{"formula": "(001)-oriented monoclinic hafnium zirconium oxide HfZrO4 surface", "sg": "#4", "case": "t_film = 10.4 Å", "xc": "PET-OMAD-S (machine-learned potential)", "surface energy [J/m²]": 2.3}
{"formula": "(100)-oriented tetragonal scandium gold germanide ScAuGe surface", "sg": "#129", "case": "t_film = 11.9 Å", "xc": "PBE", "surface energy [J/m²]": 0.7}